Simulation summary

When the gas-phase dissociative ionization e⁻ + AlFI2 → AlFI⁺ + I + 2 e⁻ is calculated with PBE0-D3(BJ)//ωB97X-D3(BJ) (remark: not checked against measurements), the thermodynamic energy threshold E_thr at 0 K is 11.21 eV. We ran r²SCAN-D4//ωB97X-D3(BJ) on the gas-phase ion-pair formation e⁻ + RuCpH(CO) → RuCpH⁻ + CO⁺ + e⁻ (remark: not checked against measurements; a ground state's spin is unsure) and found that its thermodynamic energy threshold E_thr at 0 K is 15.75 eV. We ran CCSD(T)//ωB97X-D3(BJ) on the gas-phase dissociative ionization e⁻ + BCl(OEt) → BCl + OEt⁺ (rearranged) + 2 e⁻ (remark: not checked against measurements) and found that its thermodynamic energy threshold E_thr at 0 K is 10.35 eV. We ran B2GP-PLYP-D3(BJ)//ωB97X-D3(BJ) on the YI⁺ + I + 2e⁻ channel in electron ionization of gaseous YI2 (remark: not checked against measurements; includes a large, rough spin-orbit shift) and found that its thermodynamic energy threshold E_thr at 0 K is 10.07 eV.